Simulation summary

cubic zinc sulfide, zinc self-interstitial (Zn_i) by r2SCAN with HSE06 band edges → number of unpaired electrons in the +2 charge state 0.00, number of unpaired electrons in the +1 charge state 1, number of unpaired electrons in the 0 charge state 0.00
BaIn2Se4 (Fddd), N on Se's site, site 32h at 0.0 0.09 0.25 by r2SCAN+rVV10 with HSE06 band edges → number of unpaired electrons in the 0 charge state 1, number of unpaired electrons in the -1 charge state 0.00
orthorhombic Ge4Se9 (Pca21, orthorhombic), phosphorus-for-selenium substitution (P_Se), 4a position with (x, y, z) = (0.18, 0.54, 0.81) by r2SCAN+rVV10 with HSE06 band edges → number of unpaired electrons in the +1 charge state 0.00, number of unpaired electrons in the 0 charge state 1, number of unpaired electrons in the -1 charge state 0.00
trigonal LaPdSbO6 (P312, trigonal), silicon-for-antimony substitution (Si_Sb) by r2SCAN with HSE06 band edges (remark: further charges may be stable) → number of unpaired electrons in the 0 charge state 1, number of unpaired electrons in the -1 charge state 0.00